Compound & Case & Method & Remark & Result \\
\hline
amorphous Al2O3 with 7.2 OH per nm² & reaction MoOF4 → MoOF3* + F* at a full inhibitor layer of acetylacetone (enol) (bound by Hacac + OH* → C5H7O2* + H2O; 3.6 per nm²), less one molecule per cell,, 1.11 nm² cell, gas at 10 Pa & transition-state theory on rev-vdW-DF2//r2SCAN+rVV10 & not checked against measurements; from a constrained structure, not a true saddle; one patch of a glass that a learned potential made; the slab has a lower form; the true top may be higher; with estimated vibrations & log10 of the rate constant of the reaction from the adsorbed state in s⁻¹ (400 °C) 11.0 \\
amorphous Si3N4 with 4.3 NH2 and 4.3 NH per nm² & reaction [C5H9O2]* + HfCl4 → Cl* + [C5H9O2]HfCl3 at a full inhibitor layer of pivalic acid (bound by tBuCOOH + NH2* → C5H9O2* + NH3; 3.4 per nm²), 1.16 nm² cell, gas at 10 Pa & transition-state theory on optB88-vdW//r2SCAN+rVV10 & not checked against measurements; from a constrained structure, not a true saddle; its edge-sharing tetrahedra may be unusually reactive; one patch of a glass that a learned potential made; the slab has a lower form; with estimated vibrations & log10 of the rate constant of the reaction from the adsorbed state in s⁻¹ (250 °C) -24.8 \\
amorphous SiO₂ with 4.1×10¹⁴ OH/cm² & reaction Ru(tmm)(CO)3 → Ru(tmm)(CO)2* + CO (Ru(tmm)(CO)3 = tricarbonyl(trimethylenemethane)ruthenium) at a full inhibitor layer of (3-aminopropyl)triethoxysilane (bound by APTES + H* → SiC7H18NO2* + C2H6O; 1.4 per nm²), in-plane cell area 1.45 nm², pressure of the gas 10 Pa & transition-state theory on ωB97M-V//r2SCAN+rVV10 & not checked against measurements; from a constrained structure, not a true saddle; one patch of a glass that a learned potential made; the slab has a lower form; with estimated vibrations & log10 of the rate constant of the reaction from the adsorbed state in s⁻¹ (250 °C) -6.1 \\
amorphous HfO2 with 6.7 OH per nm² & reaction Hf(NMe2)4 → HfC8H24N4(H)* (in which the surface's O-H bond parts, with what it took from the surface in brackets; Hf(NMe2)4 = tetrakis(dimethylamido)hafnium) at a full inhibitor layer of ethanol (bound by EtOH + OH* → C2H5O* + H2O; 5.9 per nm²), 1.19 nm² cell, gas at 10 Pa & transition-state theory on optB88-vdW//r2SCAN+rVV10 & not checked against measurements; one patch of a glass that a learned potential made; with estimated vibrations & log10 of the rate constant of the reaction from the adsorbed state in s⁻¹ (250 °C) -13.2 \\
pristine Cu(111) & reaction HfCp(NMe2)3 → Hf(C5H5)(NMe2)2* + NMe2* (HfCp(NMe2)3 = (cyclopentadienyl)tris(dimethylamido)hafnium) at a full inhibitor layer of benzotriazole (bound by benzotriazole → C6H4N3* + ½ H2; 4.7 per nm²), less one molecule per cell,, in-plane cell area 1.48 nm², pressure of the gas 10 Pa & transition-state theory on optB88-vdW//r2SCAN+rVV10 & not checked against measurements; a surface atom is drawn up, over an unknown barrier; from a constrained structure, not a true saddle; the inhibitors move aside, over an unknown barrier; with estimated vibrations & log10 of the rate constant of the reaction from the adsorbed state in s⁻¹ (250 °C) -17.7 \\
pristine Co(0001) & reaction MoCp2H2 → C10H11Mo* + H* (by C-H scission; MoCp2H2 = bis(cyclopentadienyl)dihydridomolybdenum), in-plane cell area 0.84 nm², pressure of the gas 10 Pa & transition-state theory on rev-vdW-DF2//r2SCAN+rVV10 & this method missed its lab check on sticking probabilities; a higher saddle may lie on the way; crowded by its periodic images; the adsorbed molecule has a nearly broken bond; with estimated vibrations & log10 of the rate constant of the reaction from the adsorbed state in s⁻¹ (250 °C) 9.4 \\
wurtzite CoO(0001) with 5.7 bridging OH per nm² (a model of cobalt's native oxide) & reaction [C6H5N]H* + Hf(NMe2)4 → [C6H5N]Hf(NMe2)3* + HNMe2 (Hf(NMe2)4 = tetrakis(dimethylamido)hafnium) at a full inhibitor layer of aniline (bound by aniline + OH* → C6H6N* + H2O; 3.6 per nm²), 1.40 nm² cell, gas at 10 Pa & transition-state theory on optB88-vdW//r2SCAN+rVV10 & not checked against measurements; this method nearly closes the oxide's gap; with estimated vibrations & log10 of the rate constant of the reaction from the adsorbed state in s⁻¹ (250 °C) -15.6 \\
bare Ru(0001) & reaction CoCp(CO)2 → Co(C5H5)(CO)* + CO* (CoCp(CO)2 = dicarbonyl(cyclopentadienyl)cobalt) at a full inhibitor layer of acetylacetone (enol) (bound by Hacac → C5H7O2* + ½ H2; 2.5 per nm²), 1.57 nm² cell, gas at 10 Pa & transition-state theory on rev-vdW-DF2//r2SCAN+rVV10 & not checked against measurements; from a constrained structure, not a true saddle; its electronic state is in doubt; the inhibitors move aside, over an unknown barrier; the top may be a constrained point on the way into the layer; with estimated vibrations & log10 of the rate constant of the reaction from the adsorbed state in s⁻¹ (250 °C) 3.0 \\
amorphous TiO₂ with 4.1×10¹⁴ OH/cm² & reaction [C2H5O]* + Ru(EtCp)2 → EtCp* + [C2H5O]Ru(EtCp) (Ru(EtCp)2 = bis(ethylcyclopentadienyl)ruthenium) at a full inhibitor layer of ethanol (bound by EtOH + OH* → C2H5O* + H2O; 4.1 per nm²), less one molecule per cell,, in-plane cell area 1.46 nm², pressure of the gas 10 Pa & transition-state theory on rev-vdW-DF2//r2SCAN+rVV10 & not checked against measurements; from a constrained structure, not a true saddle; one patch of a glass that a learned potential made; the constraint may raise the top; the products lie above the transition state; with estimated vibrations & log10 of the rate constant of the reaction from the adsorbed state in s⁻¹ (250 °C) -12.6 \\
pristine Mo(110) & reaction [C6H5N]H* + SiH3(NiPr2) → [C6H5N]SiH3* + HNiPr2 (SiH3(NiPr2) = (diisopropylamino)silane) at a full inhibitor layer of aniline (bound by aniline → C6H6N* + ½ H2; 2.6 per nm²), in-plane cell area 1.54 nm², pressure of the gas 10 Pa & transition-state theory on optB88-vdW//r2SCAN+rVV10 & not checked against measurements; an unconfirmed saddle; with estimated vibrations & log10 of the rate constant of the reaction from the adsorbed state in s⁻¹ (250 °C) -5.0 \\